Simulation summary

We ran r²SCAN+rVV10//rev-vdW-DF2 on adsorbed CH2CCH on Al/Rh-terminated RhAl(110) (remark: the same calculation in rev-vdW-DF2 missed its lab check) and found that its formation energy referenced to gas-phase CH4 and H2 is 3.54 eV.
We ran r²SCAN+rVV10//rev-vdW-DF2 on Ni(cyclo[CCHCHCHCH])Cp adsorbed on Al/Ni-terminated NiAl(110) (remark: the same calculation in rev-vdW-DF2 missed its lab check) and found that its E_f [reference phases: Ni(s), CH4(g), H2(g)] is 12.33 eV.
When Mo((CH3)3CN) adsorbed on Mo(110) precovered with 10.7 O per nm² (1.12 nm² cell) is calculated with rev-vdW-DF2 (remark: this method missed its lab check on clean surfaces; the layer rearranges into a higher form than its reference, and a lower one may exist; the layer has a lower arrangement that the search missed), the reaction energy to form it from solid molybdenum and gaseous CH4, NH3 and H2 is 3.01 eV.
When Al(CH3CH(CH2)CH3)(EtCp) adsorbed on Al/Co-terminated CoAl(110) is calculated with RPBE//rev-vdW-DF2 (remark: the same calculation in rev-vdW-DF2 missed its lab check; the program warned about an electronic state), the E_f [reference phases: Al(s), CH4(g), H2(g)] is 10.03 eV.
We ran r²SCAN+rVV10//rev-vdW-DF2 on CHCHCHCHCC adsorbed on Mo/N-terminated β-Mo2N(001) (remark: the same calculation in rev-vdW-DF2 missed its lab check) and found that its formation energy referenced to gas-phase CH4 and H2 is 6.22 eV.
We ran optB88-vdW//rev-vdW-DF2 on CCH2CHC on Ir(111) (remark: the same calculation in rev-vdW-DF2 missed its lab check) and found that its formation energy referenced to gas-phase CH4 and H2 is 3.59 eV.
We ran r2SCAN meta-GGA on near-interfacial V_O in an amorphous Al2O3/InGaZnO4 bilayer, both layers amorphous (3.1 Å into the amorphous Al2O3 from interface 2, at a site bonded to 3 Al, Fermi level at the VBM of amorphous InGaZnO4, against O2 molecules) (remark: one site in one model; not checked against measurements) and found that its defect formation energy E_f for q = +1 is 3.19 eV and its defect formation energy E_f for q = 0 is 5.90 eV.
We ran optB88-vdW//rev-vdW-DF2 on CCHCHCO adsorbed on Rh(111) (remark: the same calculation in rev-vdW-DF2 missed its lab check) and found that its E_form (ref. CH4(g), H2O(g), H2(g)) is 4.28 eV.
When CH adsorbed on Si-terminated tetragonal WSi2(112) is calculated with r²SCAN+rVV10//rev-vdW-DF2 (remark: the same calculation in rev-vdW-DF2 missed its lab check; the surface itself rearranges), the formation energy referenced to gas-phase CH4 and H2 is 0.81 eV.
When N occupying the oxygen site in a-InGaZnO4 cooled from the melt at 3 K/ps (at an O site originally bonded to In at 2.06 Å, In at 2.09 Å, In at 2.10 Å, Fermi level at the conduction band minimum, against ½N2 and ½O2) is calculated with r2SCAN meta-GGA (remark: a learned potential made the glass; not checked against measurements, and a related check on crystals missed; a single hole may be bound too weakly; one site in one model), the E^f (q = 0) is 4.63 eV.
We ran HSE06 hybrid DFT on a-In2O3:O_i (at a site where it rests at charge 0 as a peroxide ion, with O bonded to In at 2.12 Å, In at 2.20 Å, and O bonded to In at 2.17 Å, In at 2.21 Å, Fermi level at the conduction band minimum, against ½O2) (remark: a learned potential made the glass; not checked against measurements, and a related check on crystals missed; a single hole may be bound too weakly; one site in one model) and found that its E^f (q = -1) is 1.16 eV.
We ran r²SCAN+rVV10//rev-vdW-DF2 on adsorbed CH3NH on Si-terminated C54-TiSi2(111) (remark: the same calculation in rev-vdW-DF2 missed its lab check) and found that its E_form (ref. CH4(g), NH3(g), H2(g)) is 0.14 eV.
When an interstitial H2O (molecular or as 2 OH) in a-In-Ga-Zn-O with In:Ga:Zn = 1:1:4 (at a site beside a void where it rests at charge 0 as two hydroxyls, with O bonded to Zn at 2.06 Å, Zn at 2.07 Å, Zn at 2.14 Å, and O bonded to Ga at 2.02 Å, Zn at 2.03 Å, Zn at 2.24 Å, Fermi level at the conduction band minimum, against water vapour) is calculated with HISS (remark: a learned potential made the glass; not checked against measurements, and a related check on crystals missed; without dispersion; one site in one model), the E^f (q = 0) is -1.11 eV.
When Ni(tmeda) adsorbed on Ni-terminated δ-Ni2Si(100) (axes b < a < c) (tmeda: tetramethylethylenediamine) is calculated with RPBE//rev-vdW-DF2 (remark: the same calculation in rev-vdW-DF2 missed its lab check), the reaction energy to form it from solid nickel and gaseous CH4, NH3 and H2 is 6.30 eV.
When CN on W(110) is calculated with optB88-vdW//rev-vdW-DF2 (remark: the same calculation in rev-vdW-DF2 missed its lab check), the E_form (ref. CH4(g), NH3(g), H2(g)) is 0.31 eV.
We ran rev-vdW-DF2 on CH3O adsorbed on Al-terminated RuAl(100) (remark: this method missed its lab check) and found that its E_form (ref. CH4(g), H2O(g), H2(g)) is -0.34 eV.
We ran HSE06 (relaxed in HSE06) on interstitial Cl in amorphous In-Ga oxide (In:Ga = 1:1) (at a site where it rests at charge -1 as a chloride ion, with Cl bonded to In at 2.63 Å, In at 2.67 Å, Ga at 2.70 Å, Fermi level at the conduction band minimum, against ½Cl2) (remark: a learned potential made the glass; not checked against measurements; one site in one model) and found that its E^f (q = -1) is -0.82 eV.
We ran r2SCAN meta-GGA on an O vacancy near the interface of amorphous Al2O3 on amorphous InGa3Zn2O8 (3.9 Å into the amorphous InGa3Zn2O8 from interface 2, at a site bonded to 2 Ga + 1 Zn, Fermi level at the VBM of amorphous InGa3Zn2O8, against O2 molecules) (remark: one site in one model; not checked against measurements) and found that its defect formation energy E_f for q = +1 is 2.86 eV and its defect formation energy E_f for q = 0 is 3.91 eV.
When amorphous indium gallium zinc oxide (In:Ga:Zn = 2:1:2 in atomic ratio) with interstitial oxygen (at a site where it rests at charge 0 as a peroxide ion, with O bonded to Ga at 2.12 Å, In at 2.23 Å, and O bonded to Ga at 1.94 Å, Zn at 1.97 Å, Fermi level at the conduction band minimum, against ½O2) is calculated with HSE06 hybrid DFT (remark: a learned potential made the glass; not checked against measurements, and a related check on crystals missed; one site in one model), the E^f (q = 0) is 1.05 eV and the E^f (q = -2) is -0.30 eV.
We ran r²SCAN+rVV10//rev-vdW-DF2 on adsorbed Ta(CH3O)(NH) on ε-TaN(10-11) (N termination) (remark: the same calculation in rev-vdW-DF2 missed its lab check) and found that its formation energy w.r.t. Ta(s) + CH4(g) + H2O(g) + NH3(g) + H2(g) is -1.96 eV.
When ScI2 adsorbed on Al/Sc-terminated Al3Sc(111) is calculated with rev-vdW-DF2 (remark: this method missed its lab check), the E_f [reference phases: Sc(s), HI(g), H2(g)] is -5.05 eV.
We ran r2SCAN meta-GGA on an interstitial N2 molecule in 4:2:3 amorphous In-Ga-Zn oxide (ratio In:Ga:Zn) (at a site beside a void where it rests at charge 0 as an N2 molecule, with N bonded to In at 2.48 Å, and N bonded to no metal, Fermi level at the conduction band minimum, against N2 gas) (remark: a learned potential made the glass; not checked against measurements; without dispersion; one site in one model) and found that its E^f (q = 0) is 0.92 eV.
We ran DD-PBE0 on amorphous indium gallium zinc oxide (In:Ga:Zn = 1:3:6 in atomic ratio) with interstitial oxygen (at a site where it rests at charge 0 as a peroxide ion, with O bonded to Zn at 1.96 Å, Zn at 1.98 Å, and O bonded to Zn at 2.01 Å, Zn at 2.07 Å, Fermi level at the conduction band minimum, against ½O2) (remark: a learned potential made the glass; not checked against measurements, and a related check on crystals missed; one site in one model; includes a lasting rearrangement of the glass) and found that its E^f (q = 0) is 0.80 eV.
We ran optB88-vdW//rev-vdW-DF2 on Co(CH3)Cl on Co(0001) (remark: the same calculation in rev-vdW-DF2 missed its lab check) and found that its reaction energy to form it from solid cobalt and gaseous CH4, HCl and H2 is -0.21 eV.
We ran optB88-vdW//rev-vdW-DF2 on Ru(PF2)(PF3)2 on Ru(0001) (remark: the same calculation in rev-vdW-DF2 missed its lab check) and found that its reaction energy to form it from solid ruthenium and gaseous HF, PH3 and H2 is -7.99 eV.
We ran HSE06 (relaxed in HSE06) on a-InGaZnO (In:Ga:Zn = 1:2:1) with one O atom replaced by N (at an O site originally bonded to Ga at 1.82 Å, Ga at 1.85 Å, Ga at 2.09 Å, Fermi level at the conduction band minimum, against ½N2 and ½O2) (remark: a learned potential made the glass; not checked against measurements, and a related check on crystals missed; one site in one model) and found that its E^f (q = -1) is 3.42 eV.
We ran rev-vdW-DF2 on acac adsorbed on Ru/Si-terminated CsCl-type RuSi(110) (acac: acetylacetonate) (remark: this method missed its lab check) and found that its E_form (ref. CH4(g), H2O(g), H2(g)) is 4.53 eV.
We ran r²SCAN+rVV10//rev-vdW-DF2 on TiBr adsorbed on the Al-terminated (110) surface of γ-TiAl (remark: the same calculation in rev-vdW-DF2 missed its lab check; the energy of spin polarization is rev-vdW-DF2's; the slab's lower magnetic state isn't used) and found that its E_f [reference phases: Ti(s), HBr(g), H2(g)] is -1.83 eV.
When TaF/TaSi2(10-12) (Si-terminated) is calculated with RPBE//rev-vdW-DF2 (remark: the same calculation in rev-vdW-DF2 missed its lab check), the E_f [reference phases: Ta(s), HF(g), H2(g)] is -1.65 eV.
We ran DD-PBE0 on amorphous indium gallium zinc oxide (In:Ga:Zn = 4:1:1 in atomic ratio) with interstitial oxygen (at a site where it rests at charge 0 as a peroxide ion, with O bonded to In at 2.12 Å, In at 2.29 Å, and O bonded to Ga at 2.07 Å, In at 2.17 Å, In at 2.49 Å, Fermi level at the conduction band minimum, against ½O2) (remark: a learned potential made the glass; not checked against measurements, and a related check on crystals missed; one site in one model; includes a lasting rearrangement of the glass) and found that its E^f (q = -2) is -1.60 eV.
When amorphous indium gallium zinc oxide (In:Ga:Zn = 2:2:1 in atomic ratio) with interstitial fluorine (at a site where it rests at charge -1 as a fluoride ion, with F bonded to Zn at 2.01 Å, In at 2.24 Å, In at 2.27 Å, Fermi level at the conduction band minimum, against ½F2) is calculated with DD-PBE0 (remark: a learned potential made the glass; not checked against measurements; one site in one model), the E^f (q = -1) is -4.25 eV.
When CH2CHCH/CoSi2(111) (Si-terminated) is calculated with optB88-vdW//rev-vdW-DF2 (remark: the same calculation in rev-vdW-DF2 missed its lab check), the formation energy referenced to gas-phase CH4 and H2 is 2.79 eV.